{"compound": "triclinic C12H17ClN4O", "space_group": "No. 2", "method": "r²SCAN+rVV10", "mean Bader effective charge QB of C [e]": 0.45, "mean Bader effective charge QB of H [e]": 0.07, "mean Bader effective charge QB of O [e]": -1.21, "mean Bader effective charge QB of N [e]": -1.30, "mean Bader effective charge QB of Cl [e]": -0.21}
{"compound": "monoclinic ordered Ba1.5Sr0.5Pt", "space_group": "No. 12", "method": "r²SCAN+rVV10", "mean Bader effective charge QB of Ba [e]": 0.91, "mean Bader effective charge QB of Sr [e]": 0.90, "mean Bader effective charge QB of Pt [e]": -1.82}
{"compound": "Zn2GeSiN4", "space_group": "P21", "method": "r2SCAN meta-GGA", "mean Bader effective charge QB of Zn [e]": 1.14, "mean Bader effective charge QB of Ge [e]": 2.11, "mean Bader effective charge QB of Si [e]": 3.17, "mean Bader effective charge QB of N [e]": -1.89}
{"compound": "orthorhombic ordered ZrTa0.5Nb0.5Ge", "space_group": "No. 71", "method": "r2SCAN meta-GGA", "mean Bader effective charge QB of Zr [e]": 1.38, "mean Bader effective charge QB of Ta [e]": 0.33, "mean Bader effective charge QB of Nb [e]": 0.36, "mean Bader effective charge QB of Ge [e]": -1.72}
{"compound": "orthorhombic SrAg5Sn7", "space_group": "No. 44", "method": "r2SCAN meta-GGA", "mean Bader effective charge QB of Sr [e]": 1.38, "mean Bader effective charge QB of Ag [e]": -0.22, "mean Bader effective charge QB of Sn [e]": -0.04}
{"compound": "monoclinic Sc2Ti3Co2", "space_group": "No. 12", "method": "r2SCAN meta-GGA", "mean Bader effective charge QB of Sc [e]": 1.26, "mean Bader effective charge QB of Ti [e]": 0.64, "mean Bader effective charge QB of Co [e]": -2.21}
{"compound": "Y3Pd3Ga8", "space_group": "C2/m", "method": "r2SCAN meta-GGA", "mean Bader effective charge QB of Y [e]": 1.68, "mean Bader effective charge QB of Pd [e]": -1.10, "mean Bader effective charge QB of Ga [e]": -0.22}
{"compound": "La2NiPtP2", "space_group": "P-6m2", "method": "r2SCAN meta-GGA", "mean Bader effective charge QB of La [e]": 1.62, "mean Bader effective charge QB of Ni [e]": -0.33, "mean Bader effective charge QB of Pt [e]": -0.96, "mean Bader effective charge QB of P [e]": -0.98}
{"compound": "hexagonal ScTaB4", "space_group": "No. 191", "method": "r2SCAN meta-GGA", "mean Bader effective charge QB of Sc [e]": 1.51, "mean Bader effective charge QB of Ta [e]": 1.58, "mean Bader effective charge QB of B [e]": -0.77}
{"compound": "hexagonal Sr2LaCu6", "space_group": "No. 191", "method": "r2SCAN meta-GGA", "mean Bader effective charge QB of Sr [e]": 1.33, "mean Bader effective charge QB of La [e]": 1.47, "mean Bader effective charge QB of Cu [e]": -0.69}
{"compound": "rhombohedral Lu6UO12", "space_group": "No. 148", "method": "r2SCAN meta-GGA", "mean Bader effective charge QB of Lu [e]": 2.21, "mean Bader effective charge QB of U [e]": 2.98, "mean Bader effective charge QB of O [e]": -1.35}
{"compound": "tetragonal Fe5Rh4Pd", "space_group": "No. 123", "method": "r2SCAN meta-GGA", "mean Bader effective charge QB of Fe [e]": 0.67, "mean Bader effective charge QB of Rh [e]": -0.67, "mean Bader effective charge QB of Pd [e]": -0.66}
{"compound": "Ba3PbF8", "space_group": "I4/mmm", "method": "r2SCAN meta-GGA", "mean Bader effective charge QB of Ba [e]": 1.72, "mean Bader effective charge QB of Pb [e]": 1.62, "mean Bader effective charge QB of F [e]": -0.85}
{"compound": "CrO3", "space_group": "Amm2", "method": "r²SCAN+rVV10", "mean Bader effective charge QB of Cr [e]": 2.18, "mean Bader effective charge QB of O [e]": -0.73}
{"compound": "tetragonal TiCoGa5", "space_group": "No. 123", "method": "r2SCAN meta-GGA", "mean Bader effective charge QB of Ti [e]": 1.23, "mean Bader effective charge QB of Co [e]": -0.57, "mean Bader effective charge QB of Ga [e]": -0.13}
{"compound": "monoclinic Na2UPo3", "space_group": "No. 12", "method": "r²SCAN+rVV10", "mean Bader effective charge QB of Na [e]": 0.84, "mean Bader effective charge QB of U [e]": 1.67, "mean Bader effective charge QB of Po [e]": -1.12}
{"compound": "rhombohedral CaMn3(CO3)4", "space_group": "No. 155", "method": "r²SCAN+U", "mean Bader effective charge QB of Ca [e]": 1.68, "mean Bader effective charge QB of Mn [e]": 1.62, "mean Bader effective charge QB of C [e]": 2.38, "mean Bader effective charge QB of O [e]": -1.34}
{"compound": "MoCo2Pt", "space_group": "I-4m2", "method": "r2SCAN meta-GGA", "mean Bader effective charge QB of Mo [e]": 0.87, "mean Bader effective charge QB of Co [e]": 0.10, "mean Bader effective charge QB of Pt [e]": -1.06}
{"compound": "CaRuO4", "space_group": "I41/amd", "method": "r2SCAN meta-GGA", "mean Bader effective charge QB of Ca [e]": 1.66, "mean Bader effective charge QB of Ru [e]": 2.12, "mean Bader effective charge QB of O [e]": -0.94}
{"compound": "orthorhombic ZnGaCrO4", "space_group": "No. 74", "method": "r²SCAN+U", "mean Bader effective charge QB of Zn [e]": 1.34, "mean Bader effective charge QB of Ga [e]": 1.99, "mean Bader effective charge QB of Cr [e]": 1.86, "mean Bader effective charge QB of O [e]": -1.30}
{"compound": "tetragonal Hf5RuZn4", "space_group": "No. 123", "method": "r2SCAN meta-GGA", "mean Bader effective charge QB of Hf [e]": 1.20, "mean Bader effective charge QB of Ru [e]": -1.75, "mean Bader effective charge QB of Zn [e]": -1.07}
{"compound": "tetragonal Ti3GaC", "space_group": "No. 127", "method": "r2SCAN meta-GGA", "mean Bader effective charge QB of Ti [e]": 1.32, "mean Bader effective charge QB of Ga [e]": -1.65, "mean Bader effective charge QB of C [e]": -2.32}
{"compound": "triclinic PtS6Cl2", "space_group": "No. 2", "method": "r²SCAN+rVV10", "mean Bader effective charge QB of Pt [e]": 0.51, "mean Bader effective charge QB of S [e]": 0.07, "mean Bader effective charge QB of Cl [e]": -0.46}
{"compound": "tetragonal Cu4Au4Ge", "space_group": "No. 139", "method": "r2SCAN meta-GGA", "mean Bader effective charge QB of Cu [e]": 0.23, "mean Bader effective charge QB of Au [e]": -0.34, "mean Bader effective charge QB of Ge [e]": 0.45}